* cleavage of the Si–C bond in Si(CH<sub>2</sub>SiH<sub>3</sub>)<sub>2</sub>F-CH<sub>2</sub>SiH<sub>3</sub> (model cluster for SiC or SiCO) by aqueous F⁻, 3 further explicit waters, etchant at 1 mol/L, associative path: ωB97M-V/C-PCM//B3LYP-D4 (remark: this method missed its lab check) free energy of the pre-reaction complex with respect to the isolated reactants at 25 °C 40.4 kJ/mol, activation free energy from the separated reactants to the first transition state (Si–F bond formation) at 25 °C 44.5 kJ/mol, ΔG of the adduct intermediate with respect to the separate reactants at 25 °C 34.8 kJ/mol, G<sub>rel</sub> of TS2 (Si–C scission + 2 H transfers, 25 °C, zero at isolated reactants) 153.6 kJ/mol, G(product complex) − G(separated reactants) at 25 °C -60.3 kJ/mol
* Si-Ge bond-breaking step in wet etching of SiGe (modeled by the Si(SiH<sub>3</sub>)<sub>2</sub>(OH)-GeH<sub>3</sub> cluster) by liquid water, 3 further explicit waters, in pure water, direct path with no adduct: PBE0-D3(BJ)/SMD//B3LYP-D4 (remark: this method missed its lab check) free energy of the pre-reaction complex with respect to the isolated reactants at 25 °C 5.5 kJ/mol, Gibbs free energy of the intermediate (bond cleaved, new group on the central atom) relative to the separated reactants at 25 °C 73.4 kJ/mol, G(product complex) − G(separated reactants) at 25 °C -44.9 kJ/mol